Q: What does r²SCAN give for an N dangling bond (backed by three Ga) with added F near the interface of HfO2 on GaN(0001) (1.2 Å into the GaN from interface 2, the N face, (000-1), of GaN against HfO2) (remark: one site in one model; the site was built around H, so may be tight; a lower structure may be missing; the passivant also bonds to other atoms; not checked against measurements)?
A: The binding energy (positive if bound) relative to a free F atom (charge 0 before and after) is 2.38 eV.

Q: What does r²SCAN + one-dimensional multiphonon theory with HSE06 coupling give for As on Ge's site next to P on Ge's site in diamond-cubic Ge (Fd-3m) (net spin 1 μB at charge +1 and 0 μB at charge 0, in a metastable form at charge 0) (remark: the pair isn't bound at some charges; from an extrapolated curve; other routes probably dominate; such values missed their lab check badly, and real capture can be far faster)?
A: The direct multiphonon capture cross-section at 300 K (electron capture at charge +1) is 3.2e-14 cm².

Q: What does transition-state theory on RPBE with PBEsol's prefactor give for a single Co adatom on Rh(111) covered by one pseudomorphic Cu layer (remark: not checked against measurements; the added element's arrangement is assumed; the prefactor is assumed, and may be tenfold off)?
A: The rate per path of exchange with a surface atom (25 °C) is 1100 s⁻¹, the rate per path of exchange with a surface atom (100 °C) is 83000 s⁻¹, the rate per path of exchange with a surface atom (250 °C) is 1.2e+07 s⁻¹ and the rate per path of exchange with a surface atom (400 °C) is 1.9e+08 s⁻¹.

Q: What does r²SCAN give for the N_O centre near the interface of Al$_2$O$_3$-capped GaN(0001) (1.1 Å into the amorphous Al2O3 from interface 1, the Ga face, (0001), of GaN against Al2O3, at a site bonded to 2 Al + 1 Ga, Fermi level at the VBM of GaN, against N2 molecules and O2 molecules) (remark: one site in one model; includes a wider rearrangement of the stack; its depth differs with its charge; not checked against measurements)?
A: The formation energy (charge +2) is 5.57 eV and the formation energy (charge +1) is 5.87 eV.

Q: What does r²SCAN ΔSCF on r²SCAN+rVV10 geometries give for a Si atom (in H2ISi; bonded to 2 H and I, and to F of the surface) of reacted SiH2I2 (split into FH2ISi (with F from the slab, with no bond to the surface) and I (on Zn)) on fluorinated wurtzite ZnO(10$\bar{1}$0) slab, 11.9 F per nm² (adsorption density 0.75 nm⁻²) (remark: its lab check passed, but had no case like this; the surface is metastable, as it has a lower form; other products may be lower)?
A: The core-level Si 2p3/2 binding energy (from the vacuum level of the adsorbate-free surface, calibrated to one measured line) is 108.39 eV.

Q: What does ωB97X-D3(BJ) give for oxygen atom transfer between RuCl2(CO)2 and N2O to give RuOCl2(CO)2 and N2 in the gas phase?
A: The Hirshfeld charge on the Ru in the first reactant is 0.47 e, the N-O distance (reacting bond in the second reactant) is 1.18 Å, the N-O Mayer bond order (reacting bond in the second reactant) is 1.74 and the Hirshfeld charge on the N at the reaction site in the second reactant is 0.22 e.

Task: estimate the HSE result for Au on In's site in bixbyite In2O3 (Ia-3) (on the In site with 6 O neighbours at a mean 2.19 Å, net spin 1 μB at charge +1 and 0 μB at charge 0, in a metastable form at charge +1) (remark: one charge is never the lowest (negative U); such energies were too low in their lab check).
Answer: vertical emission energy if radiative (electron capture at charge +1) 0.44 eV and vertical photoionization energy (electron release from charge 0) 2.35 eV

Task: estimate the HSE06-D3(BJ)//r²SCAN+rVV10 result for the reaction O-H* + ZrCp(NMe2)3 → O-Zr(NMe2)3* + CpH (first ligand exchange) on α-cristobalite SiO$_2$(101) surface with 4.9 single silanol groups/nm² (slab area 1.63 nm² per cell).
Answer: theoretical gap of the thin slab with its surface states (before the step) 7.75 eV, highest occupied level of the slab (before the step, relative to vacuum) -9.20 eV, lowest unoccupied level of the slab (before the step, relative to vacuum) -1.44 eV and theoretical gap of the thin slab with its surface states (at the transition state) 4.53 eV

Task: estimate the HSE result for the complex formed by a substitutional chlorine impurity at the oxygen site and a substitutional nitrogen impurity at the oxygen site (ClO–NO) in monoclinic Ga$_2$O$_3$ (charge +1, spin 1/2, on the O site with 3 Ga at a mean 1.91 Å and the O site with 3 Ga at a mean 1.87 Å, about C1 symmetry, nucleus: O with 3 Ga at 1.80 to 1.95 Å, 2.97 Å from the atom with the most spin).
Answer: isotropic ¹⁷O hyperfine coupling a -4.45 MHz, axial ¹⁷O hyperfine coupling b (A∥ = a + 2b) -3.48 MHz, quadrupole coupling eQVzz/h of ¹⁷O 6.38 MHz, field-gradient asymmetry η 0.22, net spin on the atom (in its Voronoi cell) 0.019 electrons and net s spin on the atom (in its PAW sphere) 0.001 electrons

Task: estimate the PBEsol ΔSCF on r²SCAN+rVV10 geometries result for a Cl atom (in CH3AlCl; bonded to Al) of reacted AlMe2Cl (split into CH3AlCl2 (with Cl from the slab, on Cl) and CH3 (on Si)) on Si$_{0.5}$Ge$_{0.5}$(100)-2×1 with 1 ML of Cl (one on every dimer atom) (adsorption density 0.82 nm⁻²) (remark: not checked against measurements; one random arrangement of the alloy; other products may be lower).
Answer: core-level Cl 2p3/2 binding-energy shift (relative to Cl bonded to Al in gaseous AlMe2Cl) -1.16 eV

Q: What does PBEsol ΔSCF on r²SCAN+rVV10 geometries give for a surface F atom (bonded to Al, and to Hf of the adsorbate; 0.2 Å below the adsorbate-free surface's top heavy atom; one of 2 alike) beside intact adsorbed Hf(NMe2)4 on partially F-terminated AlN(0001) (three F to every four top Al atoms) (adsorption density 1.00 nm⁻²) (remark: its lab check passed, but had no case like this; the slab has an unscreened polarization field; partly dissociated, with a bond stretched by over 18%; the slab's own field lowers the top's lines by roughly 0.55 eV against the substrate's; a bond of the surface opens)?
A: The core-level F 1s binding energy (from the vacuum level of the adsorbate-free surface, calibrated to one measured line) is 692.18 eV.

Q: What does PBEsol ΔSCF on r²SCAN+rVV10 geometries give for a C atom (in C4F5; bonded to 2 C, and to O of the surface) of reacted hexafluorobutadiene (split into C4F5 (on Hf and O) and F (on Hf)) on fluorinated m-HfO$_2$(001) with 7.6 bridging F/nm² (adsorption density 0.95 nm⁻²) (remark: its lab check passed, but had no case like this; one of several forms of this termination; the surface is metastable, as it has a lower form; other products may be lower)?
A: The core-level C 1s binding energy (from the vacuum level of the adsorbate-free surface, calibrated to one measured line) is 292.67 eV.

Q: What does RPBE//rev-vdW-DF2 give for the reaction CHCCCO* → CHCC* + CO* on Ir(100) (remark: not checked against measurements)?
A: The reaction energy (each species adsorbed separately) is -0.73 eV.

Q: What does RPBE give for interstitial O at the asymmetric 61.9° grain boundary (1 -5 5)/(-7 -1 1) (Σ17) in fluorite CoSi2 (site ranked 70 of 77 from the most stable by a learned potential, 0.99 solute atoms per nm²) (remark: not checked against measurements; may depend on the cell's size)?
A: The segregation energy from its most stable site in bulk CoSi2 (negative if bound) is 0.64 eV.

Task: estimate the rev-vdW-DF2 result for the reaction MoO2Cl2* → MoO2Cl* + Cl* on Si-terminated Mo3Si(110) precovered with 5.9 I per nm² (1.35 nm² cell) (remark: the barrier may be far too high, as the path may not begin at the reactant's lowest pose; the layer rearranges into a higher form than its reference, and a lower one may exist).
Answer: Mo-Cl distance in the transition state (breaking bond) 3.03 Å, magnitude of the transition state's imaginary frequency (rigid slab) 48 cm-1, net Bader charge on the adsorbate in the transition state -2.34 e and zero-point correction to the forward barrier -0.01 eV

Q: What does PBEsol on r²SCAN geometries give for the model's 3 Ta atoms bonded to seven O in the amorphous Ta2O5 in a stack of amorphous Ta2O5 between TiN(001) electrodes (remark: atoms' shifts narrowly missed their lab check; one small model of the interface; the shift's zero is unsure by a few tenths of an eV)?
A: The mean initial-state Ta 4f binding-energy shift (relative to the mean line 3 to 5.5 Å from the metal in the amorphous Ta2O5) is 0.35 eV, the lowest initial-state Ta 4f binding-energy shift (relative to the mean line 3 to 5.5 Å from the metal in the amorphous Ta2O5) is 0.26 eV and the highest initial-state Ta 4f binding-energy shift (relative to the mean line 3 to 5.5 Å from the metal in the amorphous Ta2O5) is 0.45 eV.